[EAM (force field)] W4Mo3 [R3m], (11-20) surface, 8.9 Å film: γ_surf = 2.4 J/m2
[vdW-DF-C09] As4Te3S3 [Cm] (remark: doubtful): electron band mass = 0.25 m_e
[PBEsol] Mg4La2NiAu [Amm2], (110) surface, 9.7 Å film: γ_surf = 1.2 J/m2
[PET-OMAD-S (machine-learned potential)] Au2CuSn3 [C2/m]: bulk modulus B = 86 GPa
[r²SCAN] As2HfLa2O2Ru [#115]: calculated energy band gap = 0.0 eV
[HSE06] Cs2SnTe4Zn2 [#12], (010) surface, slab thickness = 4.5 Å: mean distance to the closest neighbouring atom = 2.865 Å, extent of the slab's atomic coordinates along the surface normal = 2.779 Å, shortest interatomic distance = 2.532 Å
[optB88-vdW] TiMo2TaSi4 [Pmm2], W substituting for Mo (next to 2 Mo, 6 Si and 4 Ta), 1 in 8: electronic density of states near the Fermi level (within about 0.4 eV) = 0.497 states/eV per atom
[r²SCAN] AlRu2Si [#123], (110) surface, slab thickness = 8.3 Å: calculated energy band gap = 0.0 eV
[vdW-DF-cx] trimagnesium dinitride [#194], (10-10) surface, slab thickness = 9.0 Å: ionization energy = 3.5 eV
[HSE06] Rb2Mo3As3 [P-6m2], neutral Mo vacancy (site 2 of 2), 32-atom cell: electronic density of states near the Fermi level (within about 0.4 eV) = 0.274 states/eV per atom
[PBEsol] AuCuS3Se [#11]: bulk modulus B = 45 GPa
[PBEsol+DMFT] fcc copper, point defect Co_Cu, doped with 3.7% cobalt: maximum long-time d-shell magnetic moment in the paramagnetic phase = 1.031 μB, instantaneous d-shell moment (maximum over sites) = 1.579 μB
[MS2] Al3BGa2N6 [#146], point defect Hg_Ga (site 2 of 2), on 1 of 8 sublattice sites: net magnetic moment of the simulation cell (spin only) = 1 μB, largest atomic spin magnetic moment = 0.158 μB
[r2SCAN+D3(BJ)] HfPt2S2Se4 [C2/m]: atomic volume = 22 Å³ per atom
[HSE06] Ir5Ta4Zn [#123], (110) surface, slab thickness = 8.1 Å: calculated energy band gap = 0.0 eV
[PBEsol+D3(BJ)] Hg2SSe [#122], (110) surface, slab thickness = 8.5 Å: electron affinity (EA) = 4.8 eV
[PBEsol] CoIr3 [#187], point defect Ni_Ir (next to 12 Ir), on 1 of 27 sublattice sites: electronic density of states near the Fermi level (within about 0.4 eV) = 1.172 states/eV per atom, degree of spin polarisation around EF = 1.24 %, net magnetic moment of the simulation cell (spin only) = 17.18 μB, largest atomic spin magnetic moment = 1.674 μB
[r2SCAN+rVV10] GeNiTa [#62], (100) surface, slab thickness = 12.4 Å: γ_surf = 3.1 J/m2
[PBEsol] BaRhTeO6, (11-20) film, about 8 Å thick (on the ordered crystal's own axes), with S for the outermost O: electronic density of states near the Fermi level (within about 0.2 eV) = 0.254 states/eV per atom, degree of spin polarisation around EF = 59.78 %, largest atomic spin magnetic moment = 0.153 μB
[HSE06] boric oxide-II, (010) surface, slab thickness = 6.9 Å: ionization energy = 9.2 eV
[mBEEF] AgBiCl6Fr2 [#225], neutral point defect V_Fr, 30-atom host supercell, chemical potentials taken from the elemental phases (remark: doubtful: it includes the strain energy of another functional's geometry): E_form = 4.8 eV
[LDA] AlZn3Zr4 [#123], (110) surface, slab thickness = 6.5 Å: work function Φ = 4.1 eV
[r²SCAN] 6H-BaFeO3, neutral point defect V_O (site 1 of 2), 30 atoms per supercell: mean outward relaxation of the nearest neighbours around the defect = 0.124 Å, greatest distance moved by any host atom = 0.147 Å
[HSE06] Al2CoTa [#123], (110) surface, slab thickness = 6.0 Å (remark: doubtful): work function Φ = 4.4 eV
[SG4] Cu6Pt [#166], neutral point defect V_Pt, 28 atoms per supercell: electronic density of states near the Fermi level (within about 0.4 eV) = 0.321 states/eV per atom
[r²SCAN] CsRhSe2 [#160], neutral point defect V_Cs, 28-atom host supercell, chemical potentials taken from the elemental phases: E_form = 1.5 eV
[HSE06] Cd2HgSSe2 [Cmc21], (010) surface, 11.0 Å film: calculated energy band gap = 1.7 eV
[PET-MAD-S 1.6 (machine-learned potential)] discandium trisulfide [#70]: E_form = -2.2 eV atom⁻¹ [experiment: formation enthalpy = -1171.5 kJ/mol (298 K)]
[r²SCAN] CuGa4Ir2Sr [#166], (11-20) surface, slab thickness = 8.5 Å: mean distance to the closest neighbouring atom = 2.577 Å, extent of the slab's atomic coordinates along the surface normal = 6.623 Å, shortest interatomic distance = 2.450 Å
[rVV10] AlF4Ga3S4 [#156]: atomic volume = 20 Å³ per atom
[PBEsol] HfIr2Sc [#123] (remark: without LO-TO splitting): ω_max(Γ) = 274 cm-1
[LDA] C3Hf2V [#164]: electronic density of states near the Fermi level (within about 0.2 eV) = 0.397 states/eV per atom